Calculated properties

- K2Cu2ZrS4 [C2/m]: r²SCAN+rVV10 E_form -1.31 eV atom⁻¹
- KThAu2Ge2 [P-3m1]: DFT (PBEsol) crystallographic density Dx 9.01 g/cc, DOS(EF) 0.84 per eV per atom
- BiCl [C2/m]: r²SCAN+D4 volume per atom 32.0 A^3/atom
- Mg2Al2Se5 [P-3m1]: r2SCAN meta-GGA electronic dielectric permittivity εel (r2SCAN meta-GGA) 5.37
- LiYSb2 [P4/nmm]: DFT (PBEsol) e-ph-limited resistivity at room temperature, minimised over current direction 18.66 μΩ cm, ratio of the resistivity along the least conductive direction to that along the most conductive 5.59, resistivity of a square wire of width 8 nm at room temperature 46.6 μΩ cm
- Na13C4F12 [P4/mmm]: r2SCAN meta-GGA volume per atom 14.0 A^3/atom
- Hf2NbIn [P4/mmm]: DFT (PBEsol) logarithmic average phonon frequency ω_log 11.2 meV, clean-limit London penetration depth 57 nm, clean-limit coherence length 99 nm, superconducting gap anisotropy on the Fermi surface 42 %, product λ⟨ω²⟩ of EPC constant and mean square phonon frequency 130 meV²
- BiInS2 [R-3m]: r2SCAN meta-GGA crystallographic density Dx 6.13 g/cc, E_hull (compound itself excluded from the hull) 169 meV per atom, E_coh 3.05 eV atom⁻¹, DOS(EF) 0.00 per eV per atom
- CsZnSb [P-6m2]: r²SCAN+rVV10 magnetization M 0.00 μB per atom
- Hg5Al [P63/mmc]: r2SCAN meta-GGA magnetization M 0.00 μB per atom
- Mn2FeNi [P4mm]: r2SCAN meta-GGA crystallographic density Dx 7.31 g/cc, E_coh 4.03 eV atom⁻¹, DOS(EF) 0.395 per eV per atom
- CsCdScSe3 [Cmcm]: r2SCAN meta-GGA volume per atom 30.0 A^3/atom
- PbNbS2 [P63/mmc]: r2SCAN meta-GGA flat-surface absorptance averaged over the solar spectrum 54 %, quasi-static Q_LSPR (−ε1/ε2) at 633 nm 0.00, reflectivity at 633 nm 33 %
- YAlTe [P-3m1]: r²SCAN+rVV10 crystallographic density Dx 4.56 g/cc, E_coh 4.38 eV atom⁻¹, DOS(EF) 0.279 per eV per atom
- SrMg2F6 [P-31m]: HSE06 hybrid DFT calculated direct gap Eg^dir 9.48 eV
- Er7Ni2Te2 [Imm2]: r2SCAN meta-GGA crystallographic density Dx 9.18 g/cc, DOS(EF) 0.68 per eV per atom